DFT results

Formula	System	Method	Remark	Segregation energy at the most stable site, relative to an interstitial site in bulk HfO₂ (negative = favourable) [eV]
interstitial H at the (110) twin boundary in monoclinic HfO2	charge state q = -1, one solute per 1.15 nm² of boundary	PBEsol	not checked against measurements; no finite-size charge correction	-0.43